First-principles data

Compound & Symmetry & System & Method & Remark & Result \\
\hline
Nb4V2C3 & - & (10-10) film, about 9 Å thick ({11-20} on the underlying hexagonal axes), with W for the outermost Nb & vdW-DF & - & near-Fermi-level density of states (DOS, window half-width ≈ 0.2 eV) 0.741 states/eV per atom; near-E$_{F}$ spin polarization -5.64 %; maximum atom-resolved spin moment 0.523 μ_B \\
(100)-oriented SrPd$_{2}$GaSn surface & P4/nmm & 9.2 Å slab & r²SCAN & - & near-Fermi-level density of states (DOS, window half-width ≈ 0.2 eV) 0.569 states/eV per atom \\
(110)-oriented Zr$_{6}$N$_{5}$ surface & C2/m & 9.3 Å slab & TASK & - & near-Fermi-level density of states (DOS, window half-width ≈ 0.2 eV) 0.390 states/eV per atom \\
(110)-oriented Ti$_{3}$Cu$_{2}$ surface & I4/mmm & 8.7 Å slab & HISS & - & near-Fermi-level density of states (DOS, window half-width ≈ 0.2 eV) 0.643 states/eV per atom \\
Au8Al & I4/mmm & (101) surface, 14.4 Å film & HSE06 & - & near-Fermi-level density of states (DOS, window half-width ≈ 0.2 eV) 0.291 states/eV per atom \\
PdCu$_{3}$ & P6$_{3}$/mmc & - & HSE06 & - & near-Fermi-level density of states (DOS, window half-width ≈ 0.2 eV) 0.245 states/eV per atom \\
(100)-oriented BaMnPF surface & P4/nmm & 3.9 Å slab & HSE06 & - & near-Fermi-level density of states (DOS, window half-width ≈ 0.2 eV) 0.186 states/eV per atom; near-E$_{F}$ spin polarization -0.69 %; maximum atom-resolved spin moment 3.974 μ_B \\
(010)-oriented MnRh$_{6}$Al$_{5}$ surface & Cmmm & 12.6 Å slab & r²SCAN & - & near-Fermi-level density of states (DOS, window half-width ≈ 0.2 eV) 0.316 states/eV per atom; near-E$_{F}$ spin polarization 3.84 %; maximum atom-resolved spin moment 3.889 μ_B \\
(100)-oriented BaCuSn$_{3}$ surface & I4mm & 4.9 Å slab & PBEsol & doubtful & near-Fermi-level density of states (DOS, window half-width ≈ 0.2 eV) 0.741 states/eV per atom \\
(100)-oriented NbW surface & P4/nmm & 11.3 Å slab & MS1 & - & near-Fermi-level density of states (DOS, window half-width ≈ 0.2 eV) 0.792 states/eV per atom \\
(10-11)-oriented Ti$_{2}$Pd$_{2}$Sn surface & R-3m & 3.7 Å slab & HSE06 & - & near-Fermi-level density of states (DOS, window half-width ≈ 0.2 eV) 0.461 states/eV per atom; near-E$_{F}$ spin polarization -8.74 %; maximum atom-resolved spin moment 0.919 μ_B \\
(110)-oriented La$_{5}$AgZn$_{4}$ surface & P4/mmm & 10.5 Å slab & r²SCAN & doubtful: the cells may differ in a second way, such as a distortion that only some of them made, so their differences needn't come from the stated change & near-Fermi-level density of states (DOS, window half-width ≈ 0.2 eV) 0.880 states/eV per atom \\
ZrNi2Si2 & I4/mmm & - & mBEEF & - & near-Fermi-level density of states (DOS, window half-width ≈ 0.2 eV) 0.535 states/eV per atom \\
Rb$_{2}$LaOsO$_{6}$ & Fm-3m & - & HSE12s & - & near-Fermi-level density of states (DOS, window half-width ≈ 0.2 eV) 0.408 states/eV per atom \\
(100)-oriented Y$_{2}$CuSe surface & Cmcm & 3.9 Å slab & r2SCAN+D3(BJ) & - & near-Fermi-level density of states (DOS, window half-width ≈ 0.2 eV) 1.023 states/eV per atom \\
Sc2RuGeSi & C2/m & (010) surface, 8.1 Å film & r²SCAN & - & near-Fermi-level density of states (DOS, window half-width ≈ 0.2 eV) 0.826 states/eV per atom \\
Ti$_{4}$CuSi$_{4}$ & C2/m & - & PBEsol & - & near-Fermi-level density of states (DOS, window half-width ≈ 0.2 eV) 0.502 states/eV per atom; modulus of rigidity (Hill average) 98.10 GPa; E$_{Hill}$ 243.6 GPa; ν$_{VRH}$ 0.241; longitudinal wave velocity of the polycrystalline aggregate 7.780 km/s; polycrystalline shear wave velocity 4.543 km/s \\
(0001)-oriented Mg$_{4}$Cu$_{2}$Zn surface & R-3m & 7.0 Å slab & N12 & doubtful & near-Fermi-level density of states (DOS, window half-width ≈ 0.2 eV) 0.370 states/eV per atom \\
(100)-oriented Mg$_{7}$In$_{2}$Ga$_{2}$ surface & C2/m & 3.4 Å slab & rMS-RPBEl & - & near-Fermi-level density of states (DOS, window half-width ≈ 0.2 eV) 0.612 states/eV per atom \\
(101)-oriented B11 TiAg surface & - & 10.8 Å slab & HSE06 & doubtful & near-Fermi-level density of states (DOS, window half-width ≈ 0.2 eV) 0.450 states/eV per atom \\
(010)-oriented Y$_{6}$C$_{2}$NTe$_{3}$ surface & C2/m & 16.9 Å slab & LDA & - & near-Fermi-level density of states (DOS, window half-width ≈ 0.2 eV) 0.340 states/eV per atom \\
Zr$_{2}$TaS$_{6}$ & C2/m & - & r2SCAN+D3(BJ) & - & near-Fermi-level density of states (DOS, window half-width ≈ 0.2 eV) 0.322 states/eV per atom \\
Ti$_{6}$ZnAs$_{2}$ & P-62m & - & LDA & - & near-Fermi-level density of states (DOS, window half-width ≈ 0.2 eV) 0.746 states/eV per atom \\
(110)-oriented MgZr$_{3}$Ti$_{2}$ surface & P4/mmm & 8.5 Å slab & r2SCAN+SOC & - & near-Fermi-level density of states (DOS, window half-width ≈ 0.2 eV) 1.399 states/eV per atom \\
La6ZnIn5 & Cmmm & (010) surface, 16.4 Å film & PBEsol & doubtful: the cells may differ in a second way, such as a distortion that only some of them made, so their differences needn't come from the stated change & near-Fermi-level density of states (DOS, window half-width ≈ 0.2 eV) 0.730 states/eV per atom \\
TiNb5Mo6 & Immm & (001) surface, 6.8 Å film & HISS & - & near-Fermi-level density of states (DOS, window half-width ≈ 0.2 eV) 0.875 states/eV per atom \\
As & P-3m1 & - & r2SCAN+D3(BJ) & - & near-Fermi-level density of states (DOS, window half-width ≈ 0.2 eV) 0.112 states/eV per atom \\
(100)-oriented TiNb$_{2}$As surface & I-4 & 10.2 Å slab & PBEsol & - & near-Fermi-level density of states (DOS, window half-width ≈ 0.2 eV) 0.908 states/eV per atom \\
(100)-oriented BaIr$_{2}$Sn$_{2}$ surface & P4/nmm & 6.8 Å slab & TASK & - & near-Fermi-level density of states (DOS, window half-width ≈ 0.2 eV) 0.420 states/eV per atom \\
Pt$_{2}$Cu & Cmcm & - & LDA & - & near-Fermi-level density of states (DOS, window half-width ≈ 0.2 eV) 0.987 states/eV per atom \\
(100)-oriented BaIr$_{2}$GaSn surface & P4/nmm & 6.6 Å slab & PBEsol & - & near-Fermi-level density of states (DOS, window half-width ≈ 0.2 eV) 0.605 states/eV per atom \\
YPdAuIn & F-43m & - & r2SCAN+SOC & - & near-Fermi-level density of states (DOS, window half-width ≈ 0.2 eV) 0.480 states/eV per atom; avg. Fermi velocity v$_{F}$ 6.854 10⁵ m/s \\